crystal & symmetry & theory & theoretical energy band gap [eV] \\
\hline
monoclinic Al$_2$In$_2$Mg$_7$ & C2/m, No. 12 & r²SCAN & 0.0 \\
orthorhombic BaSb$_2$Te$_4$ & Fdd2, No. 43 & HSE06 & 1.4 \\
tetragonal Fe$_8$Sr$_8$O$_{23}$ & - & HSE06 & 0.0 \\
Li3PuBr8 & C2/m & r2SCAN+rVV10 & 0.0 \\